Simulation summary

crystal & space group & system & method & result \\
\hline
TiSn$_2$PtS$_8$ & No. 10 & -2.25% uniaxial strain along [100] & PBE+D3(BJ) & density of states within about 0.4 eV of the Fermi energy 0.158 states/eV per atom; strain energy per atom 4.234 meV per atom; axial stress under uniaxial loading (tensile positive) -2.796 GPa \\
wurtzite magnesium telluride & - & -3.6% biaxial strain in the (0001) plane, other dimensions held & SevenNet-0+D3(BJ) (machine-learned potential) & strain energy per atom 24.49 meV per atom; mean in-plane stress (negative in compression) -3.615 GPa \\